DFT results

| formula | space group | system | theory | remark | result |
|---|---|---|---|---|---|
| Ge2Si3C2 | Cm | neutral Ge vacancy (V(Ge)) (site 3 of 4), 42-atom cell, from the pure elements | rMS-RPBEl | doubtful: it includes the strain energy of another functional's geometry | E_f 4.1 eV |
| Zr5AgIn4 | P4/mmm | - | DFT-r2SCAN | - | a-axis length 3.138 Å; lattice constant c 21.80 Å |